DFT results

Calculations on a neutral missing calcium atom in CaZrN2 in R-3m with r²SCAN yield a change in total cell magnetization due to one vacancy of 0.00 Bohr magnetons.
Calculations on a neutral missing sulfur atom in Sc7SiS5 in Cmcm with r²SCAN yield a change in total cell magnetization due to one vacancy of 0.00 Bohr magnetons.
With r²SCAN, we obtain for a neutral missing oxygen atom in CaHf(PO4)2 in C2/m a change in total cell magnetization due to one vacancy of 0.00 Bohr magnetons.
With r²SCAN, we obtain for a neutral missing molybdenum atom in majindeite (Mg2Mo3O8) a change in total cell magnetization due to one vacancy of 0.00 Bohr magnetons.
With r2SCAN+rVV10, we obtain for a neutral missing bismuth atom in Bi4As2S3 in R-3m a change in total cell magnetization due to one vacancy of 0.00 Bohr magnetons.
With r2SCAN+rVV10, we obtain for a neutral missing selenium atom in K2Sn2Se5 in C2/c a change in total cell magnetization due to one vacancy of 0.00 Bohr magnetons.
Calculations on a neutral missing antimony atom in YSb3Te6 in R3m with r²SCAN yield a change in total cell magnetization due to one vacancy of 0.00 Bohr magnetons.
With r2SCANh, we obtain for a neutral missing bromine atom in Cs3As2Br9 in P-3m1 a change in total cell magnetization due to one vacancy of 1 Bohr magnetons.
Calculations on a neutral S vacancy in AgSbS in Pnma with r²SCAN yield a change in total cell magnetization due to one vacancy of 0.00 Bohr magnetons.
With HSE06, we obtain for a neutral O vacancy in Ag2ZrTeO6 in R-3 a change in total cell magnetization due to one vacancy of 0.00 Bohr magnetons.
With r2SCAN+rVV10, we obtain for a neutral missing antimony atom in MgSb2Te4 in R-3m a change in total cell magnetization due to one vacancy of 0.00 Bohr magnetons.
With r2SCAN+rVV10, we obtain for a neutral missing selenium atom in Au3Te6Se4 in P-1 a change in total cell magnetization due to one vacancy of 0.00 Bohr magnetons.
With r²SCAN, we obtain for a neutral missing oxygen atom in Pb2IrO6 in P42/mnm a change in total cell magnetization due to one vacancy of -0.23 Bohr magnetons.
Calculations on a neutral missing tellurium atom in Cs2ZnSnTe4 in I-42m with r2SCAN+rVV10 yield a change in total cell magnetization due to one vacancy of 0.00 Bohr magnetons.
With r²SCAN, we obtain for a neutral missing palladium atom in La3Pd3Cu2 in Cmcm a change in total cell magnetization due to one vacancy of 0.00 Bohr magnetons.
Calculations on a neutral missing oxygen atom in BiMn2O6 in P-31m with r²SCAN yield a change in total cell magnetization due to one vacancy of 0.87 Bohr magnetons.